Simulation summary

When a Br atom (bonded to H, and to Hf of the surface) of intact adsorbed HBr on F-terminated monoclinic HfO2(001) (7.6 bridging F/nm²) (at a coverage of 0.95/nm²) is calculated with HSE06 ΔSCF on r2SCAN+rVV10 geometries (remark: not checked against measurements; one of several forms of this termination; the surface is metastable, as it has a lower form; at best metastable, as a reacted form is lower), the Br 3d5/2 binding energy minus that of Br bonded to H in gaseous HBr is -0.34 eV.
We ran PBEsol ΔSCF on r2SCAN+rVV10 geometries on a Br atom (in Br2Si; bonded to Si; one of 2 alike) of reacted SiBr4 (split into Br2Si (on Co and Si) and 2 × Br (on Co and Si)) on Si-terminated bare CoSi2(111) surface (outermost trilayer Si-Co-Si) (at a coverage of 0.91/nm²) (remark: not checked against measurements; other products may be lower) and found that its Br 3d5/2 binding energy shift relative to Br bonded to Si in gas-phase SiBr4 (work function of the adsorbate-free surface added) is -2.37 eV.